Simulation summary

potassium beryllium phosphide (K4BeP2) (space group R-3m, no. 166), arsenic substitutional on phosphorus, on 1 of 14 sublattice sites
functional: r2SCAN
lattice constant a: 5.577 Å
lattice constant c: 25.21 Å
mean distance from the doped site to its nearest neighbour: 2.074 Å
change in volume per atom: 0.487 %

copper indium aluminum selenide (Cu4In3AlSe8) (space group P1, no. 1), mercury substitutional on indium (site 1 of 3), on 1 of 6 sublattice sites
functional: PBEsol
substitution energy: 0.91 eV